Computed values

r2SCAN+SOC run on SrMg2PtIn [I4mm], (100)-oriented surface, 8.7 Å thick layer (remark: doubtful: it includes the strain energy of another functional's geometry) finished: surface energy = 0.85 J/m²